Formula  Space group  Functional  Remark  Maximum zone-center phonon frequency (no LO-TO splitting) [cm-1]
Ti2PtSi2  P4/mbm  PBEsol  without LO-TO splitting  491
trigonal MoPd$_2$Au$_2$  P$\bar{3}$m1  EAM (force field)  without LO-TO splitting  191
hexagonal Hf$_5$MoN$_6$  P$\bar{6}$2m  PET-OMat-S (machine-learned potential)  without LO-TO splitting  641
trigonal Fe$_3$Co$_4$Ge$_2$  P$\bar{3}$m1  PET-OMat-S (machine-learned potential)  without LO-TO splitting  250